Computed values

Calculations on Zr on Hf's site next to interstitial H in HfO2 (Pca21) (charge -1, C1 symmetry, local vibrational mode: the highest of 3) with r²SCAN yield a mode kinetic energy fraction on the defect H of 0.98.